Co(0001) with adsorbed Co(CO)3(NO) by rev-vdW-DF2 (remark: a ligand is bound by another atom than usual; some starts fell apart, so it may be short-lived) -> d_Co–O of the adsorbed species 2.01 Å, d_N–O of the adsorbed species 1.28 Å